Simulation summary

Compound & Space group & Case & Method & q_Bader(O) for one atom 1.2 Å from the defect center [e] & q_Bader(O) for one atom 1.4 Å from the defect center [e] & q_Bader(O) for one atom 2.5 Å from the defect center [e] & q_Bader(O) for one atom 2.7 Å from the defect center [e] & q_Bader(O) for one atom 2.8 Å from the defect center [e] & q_Bader(O) for one atom 2.9 Å from the defect center [e] \\
\hline
monoclinic ZrO2 & P21/c & Sc on Zr's site next to Ta on Zr's site, charge 0 & r2SCAN meta-GGA & -1.26 & -1.31 & -1.25 & -1.36 & -1.34 & -1.36 \\